Simulation summary

r²SCAN predicts that Ba2YNi4O8 (Cmmm) has a net magnetic moment of 0.26 μB/atom. As measured, V4GaS8 (F-43m) has a saturation moment per atom of 0.062 μB. r²SCAN predicts that cubic V4GaS8 has a net magnetic moment of 0.38 μB/atom. PBEsol+U predicts that BaCaCr2O6 (P4/mmm, #123) (spins alternating (001) planes) has a net magnetic moment of 0.00 μB/atom. PBE predicts that NiSe (R-3m, #166) has a net magnetic moment of 0.00 μB/atom.